First-principles data

tetragonal CrCo4(001) (No. 87), 6.9 Å slab by PBEsol (remark: doubtful) -> work function 4.78 eV
cubic WIr3(111) (No. 221), 6.7 Å slab by SOGGA -> work function 5.39 eV
monoclinic ordered Hf0.5Zr1.5S3(010) (No. 12), 21.3 Å slab by r2SCAN -> work function 3.98 eV
MnAu2Ag6 (C2/m), (001) surface, 12.1 Å film by HLE17 -> work function 4.61 eV
Zr4CoAg (P4/mcc), (101) surface, 4.1 Å film by r2SCAN+rVV10 -> work function 3.63 eV
tetragonal Ti2NbCo(110) (No. 123), 4.2 Å slab by r2SCAN -> work function 4.17 eV
tetragonal ordered Hf0.5Zr0.5Ga(110) (No. 109), 8.1 Å slab by r2SCAN -> work function 4.42 eV
Heusler MnRh2Al(110), 4.2 Å slab by PBEsol -> work function 4.81 eV
rhombohedral RuCoNi2(10-10) (No. 166), 6.6 Å slab by PBEsol -> work function 4.84 eV
Mg3Au4Zn (P4/mmm), (110) surface, 9.2 Å film by PBEsol -> work function 4.27 eV
orthorhombic YbPd2Si(010) (No. 62), 10.3 Å slab by PBEsol -> work function 3.98 eV
monoclinic Y6BiSe5(010) (No. 12), 12.3 Å slab by r2SCAN -> work function 2.68 eV
tetragonal AuAg5(110) (No. 123), 8.2 Å slab by HISS -> work function 4.11 eV
MgYPdAu, (110)-oriented slab, t ≈ 12 Å, outermost Au atoms replaced with Ag by HSE06 -> work function 3.34 eV
Sr4S3 (R-3m), (10-11) surface, 3.6 Å film by HSE06 -> work function 2.67 eV
tetragonal CaInAs(100) (No. 129), 12.5 Å slab by PBEsol (remark: doubtful) -> work function 3.87 eV